Computed values

PtGe2 (P-1), neutral Pt vacancy, 36-atom cell, Ge-rich / r2SCAN+SOC (remark: doubtful: it includes the strain energy of another functional's geometry) / E_form: 2.1 eV